Relaxed structures from a DFT study of an O vacancy near the interface of HfO2/SiO2 on Si0.75Ge0.25(001) strained to Si

They can include metastable forms and reference structures, such as a clean host or a free molecule. Learned potentials proposed many of the starting structures, and made any amorphous part.

A reaction's end (Ge22H6Hf33O130Si100), relaxed in r2SCAN:
291
Lattice="10.8885 0 0 0 10.8885 0 1.0626 -0.3853 38.1647" pbc="T T T"
O 2.866 2.758 0.081
O 8.338 8.127 0.134
Si 4.069 3.86 0.227
Si 9.498 9.268 0.208
Si 1.614 1.746 0.331
Si 2.022 7.058 0.296
Si 4.098 9.387 0.296
Si 7.226 6.978 0.411
Si 7.523 1.801 0.492
Si 9.166 3.57 0.497
Si 0.27 8.138 1.51
Si 8.537 0.049 1.643
Ge 2.85 0.055 1.553
Si 5.7 2.773 1.619
Si 3.092 5.504 1.644
Ge 5.616 8.178 1.648
Ge 8.327 5.388 1.746
Ge 0.092 2.752 1.775
Si 4.322 1.372 2.953
Ge 1.587 4.205 3.011
Si 9.837 6.786 2.977
Si 1.548 9.518 2.985
Ge 7.051 9.609 2.989
Si 6.943 4.086 3.15
Si 4.361 6.799 3.122
Si 9.793 1.288 3.185
Si 5.644 0.038 4.392
Ge 2.963 2.733 4.377
Si 8.376 2.708 4.443
Si 2.942 8.195 4.386
Ge 8.436 8.156 4.371
Si 0.233 5.502 4.452
Si 5.68 5.469 4.531
Si 0.287 10.841 4.484
Si 1.62 1.361 5.824
Si 7.01 1.362 5.775
Si 4.292 4.101 5.807
Si 9.768 4.088 5.8
Si 1.601 6.848 5.776
Si 7.074 6.823 5.847
Si 4.319 9.541 5.789
Si 9.777 9.518 5.798
Si 3 0.035 7.189
Ge 8.393 0.001 7.165
Si 0.244 2.725 7.186
Ge 5.649 2.715 7.167
Ge 2.943 5.479 7.188
Si 8.446 5.463 7.197
Ge 0.219 8.143 7.194
Si 5.692 8.19 7.193
Si 4.331 1.365 8.608
Si 9.776 1.364 8.563
Si 1.58 4.1 8.575
Ge 7.04 4.107 8.573
Si 4.357 6.811 8.58
Si 9.763 6.794 8.624
Si 7.05 9.528 8.59
Ge 1.613 9.555 8.573
Si 11.075 -0.016 9.945
Si 2.991 2.789 9.926
Si 5.733 0.027 9.958
Ge 8.399 2.692 9.996
Si 11.136 5.446 9.979
Si 5.68 5.46 9.981
Ge 3.007 8.167 9.998
Si 8.399 8.171 9.975
Si 1.595 1.387 11.151
Si 9.735 4.129 11.325
Si 7.03 6.82 11.337
Si 4.432 9.558 11.322
Si 7.041 1.322 11.445
Si 4.357 4.103 11.391
Si 1.604 6.793 11.372
Si 9.734 9.519 11.395
Ge 3.012 0.106 12.527
Ge 11.097 2.661 12.553
Si 3.036 5.527 12.744
Si 11.126 8.15 12.737
Si 5.71 2.726 12.809
Ge 8.381 5.487 12.772
Ge 5.748 8.196 12.801
Si 8.361 -0.072 12.852
Ge 1.622 4.045 13.897
Si 1.692 9.588 13.875
Si 4.351 1.301 14.112
Si 9.796 1.316 14.052
Si 7.021 4.104 14.229
Si 9.795 6.838 14.198
Si 4.297 6.919 14.228
Ge 7.135 9.435 14.474
Si 2.691 2.474 15.242
Si 0.574 0.182 15.261
Si 10.985 5.158 15.27
Si 8.752 2.934 15.354
Si 3.274 8.766 15.385
Si 5.109 10.377 15.441
Si 5.893 5.779 15.525
O 1.606 1.356 15.741
O 9.882 4.039 15.837
Si 8.39 7.762 15.931
O 7.137 6.694 16.089
H 0.879 5.744 16.38
O 3.078 3.28 16.597
O 8.218 2.134 16.702
O 11.146 10.262 16.655
O 2.439 8.661 16.832
H 5.295 -0.048 16.851
O 5.046 5.431 16.883
H 8.379 0.075 17.23
Si 1.191 9.351 17.641
O 8.25 10.09 17.625
O 6.487 3.598 17.95
Si 2.579 3.337 18.132
O 9.979 5.868 18.101
H 7.392 10.14 18.064
Si 7.841 2.741 18.167
O 1.06 3.949 18.246
Si 9.627 7.468 18.175
O 11.068 8.23 18.216
Si 5.285 4.642 18.264
O 2.639 1.845 18.731
O 9.214 3.448 18.684
O 3.826 4.155 18.814
Si 10.489 4.486 18.793
O 1.831 10.22 18.852
O 7.343 1.573 19.15
O 5.922 5.554 19.44
Si 1.99 0.721 19.679
O 8.904 7.729 19.672
O 11.394 1.286 20.046
O 6.585 10.121 20.11
Si 7.458 0.593 20.42
O 10.711 4.763 20.36
O 9.049 0.3 20.588
O 2.852 0.54 21.032
Si 6.352 5.185 20.958
Si 10.324 1.049 21.206
O 7.796 4.527 21.228
Si 9.151 7.991 21.268
Hf 5.952 8.816 21.448
O 5.254 4.151 21.591
O 6.336 6.667 21.645
O 10.344 8.932 21.634
O 7.002 1.24 21.813
O 3.223 5.753 21.801
Hf 9.692 4.484 21.961
O 4.105 8.234 22.013
O 9.993 2.435 22.055
O 7.826 8.588 22.132
O 9.268 6.593 22.159
O 2.819 3.136 22.314
Si 3.855 4.361 22.339
O 1.512 7.685 22.279
O 10.946 0.265 22.485
Si 2.978 7.181 22.504
O 5.351 10.279 22.724
Hf 3.1 1.024 22.937
Hf 11.52 9.216 23.226
O 11.263 4.829 23.285
Hf 7.557 6.653 23.449
O 2.521 9.945 23.431
Hf 6.532 0.853 23.701
O 4.857 1.96 23.74
O 1.537 1.808 23.862
O 3.802 4.605 23.994
O 6.443 5.027 23.954
Hf 10.386 1.535 24.11
O 8.83 4.88 24.075
O 8.363 1.985 24.153
O 3.311 7.209 24.18
O 5.848 7.628 24.167
Hf 1.805 3.825 24.311
Hf 4.391 9.192 24.265
O 11.424 7.825 24.784
Hf 10.396 6.032 24.878
O 8.695 7.457 24.918
O 10.592 10.596 24.88
O 6.172 10.148 25.046
Hf 7.469 3.618 25.147
Hf 5.011 5.932 25.118
O 3.669 0.334 25.191
O 10.962 3.077 25.399
O 1.346 5.479 25.611
O 6.543 1.676 25.698
Hf 4.506 2.202 25.869
O 2.677 3.007 26.035
O 5.553 4.016 26.059
Hf 2.119 7.316 26.144
O 3.68 8.769 26.168
O 6.666 6.274 26.463
O 3.727 6.027 26.644
O 8.562 9.77 26.667
O 9.752 5.997 26.75
Hf 6.773 -0.25 26.91
Hf 8.264 7.587 26.92
Hf 10.484 10.417 26.93
O 1.42 0.774 26.993
O 7.963 3.758 27.041
O 1.243 9.115 27.006
Hf 2.982 10.469 27.042
O 9.892 1.452 27.174
Hf 0.906 2.715 27.299
O 4.657 0.876 27.49
O 6.464 8.806 27.704
Hf 6.478 4.914 28.03
O 1.908 6.9 28.208
O 9.938 7.945 28.162
O 7.235 1.131 28.335
O 10.357 3.915 28.343
Hf 8.844 2.495 28.518
O 2.214 3.787 28.459
O 4.879 3.654 28.582
Hf 3.342 5.474 28.629
O 7.989 6.172 28.69
Hf 9.921 5.857 28.895
O 5.191 6.38 28.988
O 2.739 9.715 29.005
O 10.591 10.332 29.018
Hf 11.69 8.511 29.119
Hf 5.571 1.877 29.351
O 0.9 1.868 29.493
O 7.272 3.473 29.546
Hf 5.743 8.318 29.538
O 5.38 10.474 29.798
O 3.704 1.501 30.041
Hf 2.336 2.968 30.344
O 11.037 6.938 30.257
O 9.251 1.878 30.411
O 2.882 5.109 30.52
O 7.358 8.2 30.52
Hf 10.876 0.489 30.727
Hf 3.576 10.352 30.66
O 9.517 4.661 30.887
O 4.377 8.462 31.032
O 0.9 9.359 31.029
O 5.831 2.501 31.383
Hf 7.908 3.242 31.538
O 1.925 0.853 31.749
O 1.038 3.686 31.798
Si 10.558 4.499 32.104
Si 7.691 8.405 32.088
O 3.488 3.381 32.214
O 7.059 4.926 32.226
Hf 11.146 7.868 32.291
O 9.862 0.093 32.42
O 2.376 7.209 32.408
O 9.154 7.847 32.353
O 7.442 9.953 32.459
Hf 2.496 5.181 32.605
Si 4.815 2.598 32.663
O 7.79 1.707 32.776
O 11.217 5.812 32.766
O 3.193 9.834 32.843
O 6.484 7.59 32.908
O 4.243 1.115 33.03
Si 8.391 0.246 33.069
Si 2.73 0.473 33.135
O 4.71 5.941 33.089
Hf 4.036 7.948 33.109
O 9.746 3.581 33.208
Si 6.36 5.936 33.242
O 5.428 3.312 33.996
O 11.185 8.712 34.086
O 1.915 0.777 34.459
O 2.427 5.185 34.568
O 8.253 0.06 34.693
O 7.174 5.837 34.656
Si 9.971 3.428 34.87
O 3.401 7.6 34.966
O 11.499 2.879 35.21
O 8.78 2.499 35.41
O 9.629 4.907 35.411
O 9.249 7.463 35.397
O 3.481 2.538 35.479
Si 5.108 2.79 35.527
Si 10.75 8.128 35.52
Si 1.949 1.956 35.584
Si 8.48 6.053 35.614
Si 2.43 6.434 35.594
Si 7.8 1.231 35.711
O 6.187 1.557 35.66
O 11.81 6.96 35.876
O 5.45 3.781 36.781
O 10.82 9.199 36.772
O 1.864 1.265 37.048
O 2.85 5.865 37.063
O 7.876 5.974 37.12
O 8.128 0.767 37.214
H 10.724 3.624 37.343
H 5.818 9.576 37.257
O 4.05 7.902 37.977

A reaction's end (Ge22H6Hf33O130Si100), relaxed in r2SCAN:
291
Lattice="10.8885 0 0 0 10.8885 0 1.0626 -0.3853 38.1647" pbc="T T T"
O 2.813 2.828 0.081
O 8.278 8.193 0.119
Si 4.027 3.917 0.211
Si 9.452 9.319 0.189
Si 4.033 9.437 0.229
Si 1.576 1.799 0.334
Si 1.974 7.102 0.294
Si 7.184 7.027 0.391
Si 7.487 1.854 0.48
Si 9.123 3.626 0.456
Ge 2.813 0.107 1.509
Si 0.22 8.192 1.478
Si 8.503 0.11 1.619
Si 5.659 2.835 1.583
Si 3.06 5.566 1.628
Ge 5.556 8.24 1.582
Ge 10.929 2.819 1.744
Ge 8.29 5.442 1.709
Si 4.27 1.437 2.897
Si 9.781 6.853 2.929
Si 1.495 9.586 2.932
Ge 6.982 9.68 2.916
Ge 1.527 4.282 2.961
Si 6.892 4.156 3.102
Si 4.316 6.88 3.081
Si 9.743 1.361 3.151
Si 5.585 0.108 4.324
Ge 2.902 2.803 4.301
Ge 8.364 8.23 4.286
Si 2.884 8.271 4.327
Si 0.238 0.023 4.428
Si 8.318 2.782 4.39
Si 0.175 5.578 4.394
Si 5.631 5.545 4.474
Si 1.561 1.446 5.748
Si 6.94 1.437 5.699
Si 4.223 4.177 5.72
Si 9.704 4.173 5.729
Si 1.533 6.93 5.704
Si 4.253 9.626 5.715
Si 9.698 9.591 5.704
Si 7.017 6.914 5.77
Si 2.936 0.126 7.103
Ge 8.324 0.075 7.068
Ge 5.571 2.79 7.075
Si 11.071 2.814 7.097
Ge 2.874 5.554 7.091
Si 8.382 5.558 7.109
Ge 11.02 8.225 7.096
Si 5.626 8.276 7.101
Si 9.696 1.455 8.442
Ge 6.949 4.212 8.447
Ge 1.508 9.661 8.444
Si 4.253 1.457 8.524
Si 1.513 4.19 8.483
Si 4.277 6.901 8.461
Si 9.694 6.881 8.538
Si 6.971 9.622 8.493
Si 10.999 0.102 9.824
Ge 8.316 2.801 9.835
Si 2.914 2.885 9.839
Ge 2.893 8.261 9.828
Si 5.653 0.119 9.86
Si 5.581 5.545 9.856
Si 11.075 5.536 9.883
Si 8.318 8.265 9.865
Si 1.506 1.497 11.057
Si 4.281 9.641 11.15
Si 9.663 4.191 11.178
Si 1.55 6.901 11.25
Si 6.936 6.894 11.187
Si 9.658 9.64 11.246
Si 6.956 1.482 11.289
Si 4.267 4.212 11.3
Ge 2.92 0.202 12.405
Ge 11.008 2.764 12.468
Si 8.296 0.113 12.64
Ge 8.297 5.538 12.581
Ge 5.543 8.229 12.572
Si 11.067 8.281 12.565
Si 5.631 2.85 12.704
Si 2.949 5.633 12.662
Ge 1.477 4.21 13.821
Si 1.607 9.695 13.767
Si 9.691 6.943 13.917
Si 4.226 1.447 13.977
Si 9.711 1.419 13.97
Ge 6.852 9.665 14.004
Si 6.977 4.212 14.117
Si 4.233 6.979 14.176
Si 2.586 2.631 15.126
Si 0.505 0.294 15.174
Si 10.825 5.342 15.188
Si 8.144 8.119 15.203
Si 3.206 8.861 15.247
Si 8.679 3.042 15.282
Si 4.995 10.52 15.271
Si 5.927 5.895 15.46
O 1.513 1.502 15.632
O 9.753 4.206 15.756
O 7.109 6.986 15.871
H 0.675 5.953 16.311
H 8.816 8.82 16.315
O 3.068 3.421 16.466
O 8.208 2.221 16.619
O 11.119 10.371 16.571
H 5.36 0.012 16.666
O 2.388 8.728 16.692
O 5.362 5.416 16.917
Si 1.146 9.405 17.514
H 7.896 7.274 17.702
Si 2.677 3.358 18.033
O 11.028 8.271 18.04
Si 7.972 2.629 18.169
O 6.565 3.438 18.168
O 1.175 3.946 18.284
Si 5.446 4.594 18.303
O 10.216 5.85 18.35
O 8.347 7.7 18.44
O 2.717 1.817 18.494
O 9.326 3.406 18.642
O 3.938 4.136 18.726
O 1.789 10.239 18.742
Si 9.9 7.378 18.762
Si 10.614 4.384 18.903
O 7.702 1.362 19.113
Si 2.063 0.751 19.505
O 6.036 5.509 19.511
O 0.621 1.374 19.982
O 6.838 9.969 20.159
O 10.002 7.693 20.339
Si 7.704 0.425 20.434
O 10.763 4.527 20.495
O 9.304 0.14 20.728
O 3.016 0.564 20.789
Si 6.309 5.151 21.07
Si 10.581 0.98 21.234
Hf 5.988 8.646 21.365
O 7.824 4.734 21.499
O 5.215 4.05 21.577
O 4.057 8.201 21.553
O 7.159 1.142 21.779
O 3.151 5.743 21.796
Si 9.458 7.91 21.815
O 6.052 6.529 21.858
O 7.851 8.101 22.039
O 10.114 2.291 22.147
Hf 9.762 4.354 22.118
O 2.784 3.126 22.24
Si 3.805 4.357 22.303
O 1.532 7.818 22.264
O 0.628 0.268 22.371
Si 3.027 7.261 22.372
O 9.629 6.489 22.643
O 10.041 9.119 22.631
Hf 2.991 1.038 22.698
O 5.635 9.977 22.764
O 11.312 4.667 23.376
O 2.851 9.991 23.441
Hf 7.555 6.464 23.479
Hf 0.888 9.267 23.483
Hf 6.594 0.736 23.642
O 4.78 1.655 23.675
O 1.667 1.81 23.985
O 3.826 4.549 23.972
O 6.455 4.849 24.041
O 3.421 7.287 24.041
Hf 10.509 1.535 24.187
O 8.451 1.851 24.214
O 8.87 4.703 24.198
O 5.934 7.493 24.323
Hf 1.898 3.799 24.435
Hf 4.532 9.18 24.448
Hf 10.418 6.017 24.857
O 11.531 7.805 24.912
O 8.671 7.33 24.971
O 10.817 10.628 24.959
O 6.329 10.075 25.083
Hf 7.501 3.483 25.235
Hf 5.053 5.828 25.174
O 3.84 0.117 25.479
O 11.016 2.977 25.508
O 1.368 5.436 25.638
O 6.544 1.592 25.65
Hf 4.515 2.051 25.874
O 2.74 2.956 26.134
O 5.568 3.891 26.155
Hf 2.163 7.234 26.268
O 3.74 8.618 26.298
O 6.687 6.181 26.542
O 3.736 5.911 26.677
O 8.688 9.69 26.676
O 9.809 5.955 26.767
Hf 6.938 10.586 26.926
Hf 8.315 7.488 26.951
Hf 10.586 10.358 27.015
O 1.535 0.694 27.134
O 7.999 3.671 27.121
O 1.33 9.055 27.129
Hf 3.076 10.36 27.229
O 9.96 1.371 27.268
Hf 0.975 2.627 27.4
O 4.689 0.95 27.626
O 6.537 8.8 27.746
Hf 6.523 4.85 28.099
O 9.996 7.875 28.221
O 1.935 6.81 28.288
O 7.29 1.087 28.36
O 10.411 3.853 28.388
O 2.255 3.721 28.542
Hf 8.905 2.437 28.592
O 4.903 3.686 28.737
Hf 3.418 5.393 28.709
O 8.048 6.098 28.734
Hf 9.982 5.794 28.924
O 5.23 6.374 29.03
O 10.635 10.269 29.082
Hf 0.833 8.437 29.213
O 2.795 9.603 29.177
Hf 5.604 1.841 29.377
O 0.919 1.808 29.567
O 7.307 3.393 29.6
Hf 5.788 8.293 29.576
O 5.44 10.443 29.852
O 3.744 1.454 30.124
O 11.068 6.858 30.326
Hf 2.361 2.905 30.414
O 9.274 1.812 30.487
O 2.901 5.062 30.587
O 7.401 8.143 30.555
Hf 10.896 0.423 30.806
Hf 3.671 10.325 30.771
O 9.534 4.604 30.907
O 4.472 8.435 31.124
O 11.739 9.296 31.113
O 5.846 2.457 31.431
Hf 7.918 3.184 31.591
O 1.938 0.79 31.805
O 1.044 3.626 31.85
Si 10.564 4.445 32.13
Si 7.701 8.342 32.131
O 7.062 4.882 32.24
O 3.483 3.321 32.279
Hf 11.141 7.796 32.346
O 2.386 7.159 32.444
O 9.152 7.769 32.419
O 9.869 0.054 32.498
O 7.455 9.892 32.499
Si 4.824 2.546 32.695
Hf 2.496 5.13 32.653
O 7.777 1.648 32.828
O 11.22 5.744 32.821
O 6.485 7.534 32.941
O 3.208 9.78 32.912
Si 8.386 0.193 33.118
O 4.255 1.055 33.064
O 4.709 5.882 33.132
Si 2.737 0.417 33.193
O 9.719 3.536 33.221
Hf 4.051 7.889 33.153
Si 6.359 5.88 33.261
O 5.436 3.28 34.016
O 11.195 8.695 34.11
O 1.911 0.736 34.504
O 2.409 5.154 34.617
O 8.218 0.015 34.742
O 7.172 5.784 34.672
Si 9.946 3.398 34.881
O 3.398 7.565 35.009
O 11.477 2.853 35.205
O 8.755 2.474 35.427
O 9.62 4.882 35.42
O 9.245 7.443 35.403
O 3.462 2.526 35.484
Si 5.088 2.783 35.542
Si 10.739 8.12 35.535
Si 1.929 1.947 35.592
Si 8.476 6.032 35.616
Si 2.41 6.413 35.626
Si 7.766 1.21 35.728
O 6.155 1.543 35.702
O 11.795 6.956 35.917
O 5.421 3.809 36.767
O 10.793 9.224 36.757
O 1.826 1.281 37.063
O 2.818 5.848 37.098
O 7.858 5.979 37.117
O 8.094 0.76 37.235
H 5.735 9.618 37.178
H 10.697 3.679 37.31
O 3.972 7.955 37.941

A reaction's end (Ge22H6Hf33O130Si100), relaxed in r2SCAN:
291
Lattice="10.8885 0 0 0 10.8885 0 1.0626 -0.3853 38.1647" pbc="T T T"
O 2.864 2.763 0.084
O 8.336 8.131 0.135
Si 4.068 3.863 0.227
Si 9.497 9.271 0.207
Si 1.613 1.75 0.333
Si 2.021 7.062 0.297
Si 4.097 9.391 0.297
Si 7.225 6.981 0.411
Si 7.522 1.804 0.493
Si 9.165 3.573 0.498
Si 0.269 8.142 1.51
Ge 2.85 0.059 1.555
Si 8.537 0.052 1.644
Si 5.7 2.777 1.619
Si 3.092 5.508 1.645
Ge 5.615 8.182 1.648
Ge 8.326 5.392 1.747
Ge 0.092 2.756 1.776
Si 4.321 1.376 2.954
Ge 1.586 4.21 3.011
Si 9.836 6.791 2.978
Si 1.547 9.522 2.985
Ge 7.05 9.613 2.989
Si 6.942 4.091 3.15
Si 4.361 6.804 3.123
Si 9.792 1.292 3.186
Si 5.644 0.043 4.393
Ge 2.962 2.738 4.378
Si 8.375 2.714 4.444
Si 2.941 8.2 4.386
Ge 8.435 8.161 4.372
Si 0.287 -0.043 4.486
Si 0.233 5.508 4.452
Si 5.679 5.474 4.532
Si 1.619 1.366 5.825
Si 7.009 1.368 5.776
Si 4.291 4.107 5.809
Si 9.767 4.094 5.8
Si 7.073 6.828 5.848
Si 1.599 6.853 5.777
Si 4.318 9.547 5.79
Si 9.776 9.523 5.799
Si 2.999 0.041 7.19
Ge 8.393 0.008 7.165
Si 0.243 2.731 7.186
Ge 5.648 2.72 7.169
Ge 2.942 5.486 7.189
Si 8.445 5.469 7.198
Ge 0.218 8.149 7.195
Si 5.691 8.195 7.193
Si 4.331 1.37 8.61
Si 9.776 1.37 8.565
Si 1.579 4.106 8.575
Ge 7.039 4.112 8.575
Si 4.356 6.818 8.582
Si 9.761 6.8 8.625
Si 7.048 9.536 8.59
Ge 1.611 9.562 8.576
Si 11.074 -0.009 9.947
Si 2.989 2.796 9.925
Si 5.732 0.031 9.961
Ge 8.399 2.698 9.999
Si 5.68 5.467 9.982
Si 11.135 5.453 9.98
Ge 3.006 8.174 10.001
Si 8.398 8.18 9.975
Si 1.594 1.396 11.153
Si 9.735 4.137 11.326
Si 7.028 6.831 11.335
Si 4.431 9.563 11.327
Si 7.042 1.325 11.447
Si 4.355 4.109 11.39
Si 1.602 6.8 11.373
Si 9.732 9.528 11.397
Ge 3.013 0.117 12.53
Ge 11.096 2.669 12.556
Si 3.035 5.533 12.744
Si 11.122 8.157 12.738
Si 5.709 2.732 12.804
Ge 8.382 5.502 12.767
Ge 5.747 8.202 12.808
Si 8.36 -0.068 12.86
Ge 1.621 4.053 13.9
Si 1.694 9.592 13.874
Si 4.355 1.309 14.116
Si 9.793 1.327 14.057
Si 7.019 4.117 14.214
Si 9.791 6.85 14.201
Si 4.296 6.92 14.231
Ge 7.132 9.439 14.485
Si 2.696 2.485 15.244
Si 0.581 0.195 15.252
Si 8.745 2.958 15.346
Si 10.986 5.172 15.271
Si 3.276 8.771 15.383
Si 5.887 5.772 15.528
Si 5.11 10.386 15.45
O 1.615 1.36 15.741
O 9.881 4.055 15.833
Si 8.378 7.76 15.939
O 7.132 6.684 16.091
H 0.88 5.756 16.381
O 3.075 3.285 16.604
O 8.187 2.18 16.685
O 11.147 10.287 16.667
O 2.426 8.659 16.824
H 5.301 -0.041 16.859
O 5.048 5.41 16.886
H 9.327 10.511 17.3
H 7.86 -0.03 17.602
Si 1.193 9.348 17.645
O 8.483 10.125 17.574
O 6.463 3.581 18.012
Si 2.568 3.337 18.137
O 9.978 5.865 18.102
Si 7.832 2.737 18.169
O 1.046 3.941 18.244
Si 9.61 7.46 18.183
O 11.044 8.246 18.207
Si 5.269 4.642 18.282
O 2.631 1.843 18.733
O 9.204 3.442 18.691
O 3.804 4.164 18.825
Si 10.479 4.481 18.798
O 1.834 10.214 18.853
O 7.367 1.512 19.101
O 5.901 5.569 19.45
Si 1.986 0.718 19.681
O 8.904 7.709 19.685
O 11.383 1.269 20.04
O 6.573 10.099 20.124
Si 7.453 0.562 20.403
O 10.706 4.76 20.363
O 9.045 0.279 20.593
O 2.846 0.536 21.032
Si 6.348 5.182 20.96
Si 10.317 1.036 21.206
O 7.792 4.521 21.218
Si 9.148 7.981 21.278
Hf 5.95 8.803 21.451
O 5.252 4.143 21.592
O 10.343 8.922 21.637
O 6.335 6.657 21.657
O 6.995 1.239 21.787
O 3.222 5.746 21.805
O 9.99 2.426 22.05
Hf 9.685 4.475 21.963
O 4.101 8.228 22.024
O 7.825 8.578 22.143
O 9.267 6.584 22.169
O 2.816 3.13 22.314
Si 3.854 4.353 22.341
O 1.508 7.675 22.284
O 10.945 0.257 22.485
Si 2.975 7.172 22.51
O 5.343 10.277 22.721
Hf 3.099 1.016 22.939
Hf 11.518 9.209 23.23
O 11.259 4.819 23.286
O 2.517 9.939 23.433
Hf 7.554 6.647 23.457
Hf 6.53 0.852 23.681
O 4.855 1.956 23.733
O 1.535 1.801 23.863
O 3.801 4.595 23.996
O 6.441 5.018 23.958
Hf 10.385 1.528 24.109
O 8.362 1.98 24.144
O 8.827 4.872 24.078
O 3.309 7.199 24.185
O 5.846 7.621 24.174
Hf 1.803 3.818 24.311
Hf 4.391 9.187 24.263
O 11.422 7.819 24.787
Hf 10.395 6.025 24.879
O 8.696 7.452 24.922
O 10.59 10.591 24.88
O 6.174 10.147 25.036
Hf 7.466 3.61 25.149
Hf 5.008 5.925 25.122
O 3.668 0.329 25.188
O 10.96 3.07 25.4
O 1.344 5.472 25.61
O 6.542 1.672 25.688
Hf 4.505 2.196 25.863
O 2.675 3 26.036
O 5.551 4.01 26.065
Hf 2.118 7.311 26.145
O 3.679 8.765 26.168
O 6.665 6.269 26.466
O 3.726 6.021 26.647
O 8.563 9.764 26.666
O 9.751 5.991 26.752
Hf 6.775 -0.252 26.9
Hf 8.263 7.582 26.922
Hf 10.484 10.411 26.931
O 1.419 0.769 26.994
O 7.961 3.752 27.042
O 1.243 9.11 27.007
Hf 2.982 10.465 27.041
O 9.89 1.446 27.174
Hf 0.905 2.709 27.299
O 4.656 0.875 27.487
O 6.46 8.807 27.701
Hf 6.477 4.91 28.033
O 1.907 6.895 28.209
O 9.939 7.941 28.162
O 7.232 1.128 28.33
O 10.356 3.909 28.344
Hf 8.842 2.49 28.517
O 2.212 3.784 28.46
O 4.877 3.655 28.591
Hf 3.343 5.47 28.632
O 7.989 6.167 28.693
Hf 9.922 5.852 28.895
O 5.192 6.38 28.99
O 2.74 9.711 29.004
O 10.591 10.328 29.02
Hf 11.69 8.507 29.12
Hf 5.569 1.873 29.35
O 0.9 1.864 29.495
O 7.272 3.467 29.547
Hf 5.741 8.319 29.537
O 5.378 10.474 29.8
O 3.702 1.498 30.04
Hf 2.335 2.966 30.344
O 11.036 6.935 30.258
O 9.249 1.872 30.411
O 2.879 5.107 30.522
O 7.358 8.202 30.518
Hf 10.875 0.485 30.727
Hf 3.573 10.35 30.66
O 9.518 4.656 30.888
O 4.377 8.461 31.033
O 0.903 9.355 31.029
O 5.831 2.495 31.383
Hf 7.907 3.237 31.538
O 1.925 0.85 31.75
O 1.038 3.681 31.801
Si 10.558 4.496 32.105
Si 7.691 8.403 32.086
O 3.488 3.378 32.214
O 7.058 4.922 32.227
Hf 11.146 7.864 32.29
O 9.863 0.089 32.422
O 2.376 7.205 32.408
O 9.154 7.845 32.351
O 7.442 9.951 32.461
Hf 2.496 5.178 32.607
Si 4.815 2.595 32.663
O 7.791 1.704 32.778
O 11.216 5.809 32.766
O 3.192 9.831 32.845
O 6.484 7.587 32.905
O 4.242 1.113 33.033
Si 8.391 0.243 33.071
Si 2.73 0.47 33.137
O 4.71 5.938 33.09
Hf 4.037 7.946 33.108
O 9.746 3.579 33.21
Si 6.36 5.933 33.242
O 5.428 3.31 33.997
O 11.185 8.71 34.085
O 1.914 0.776 34.461
O 2.426 5.184 34.57
O 8.254 0.059 34.696
O 7.174 5.836 34.656
Si 9.971 3.428 34.871
O 3.402 7.599 34.966
O 11.499 2.878 35.212
O 8.781 2.498 35.412
O 9.628 4.907 35.413
O 9.25 7.463 35.397
O 3.481 2.538 35.481
Si 5.108 2.789 35.528
Si 10.751 8.127 35.519
Si 1.949 1.955 35.586
Si 8.479 6.053 35.614
Si 2.431 6.434 35.595
Si 7.8 1.231 35.712
O 6.187 1.556 35.662
O 11.811 6.96 35.878
O 5.449 3.782 36.781
O 10.82 9.2 36.771
O 1.863 1.266 37.05
O 2.85 5.867 37.064
O 7.875 5.976 37.121
O 8.128 0.768 37.216
H 10.725 3.628 37.345
H 5.816 9.58 37.259
O 4.049 7.906 37.978
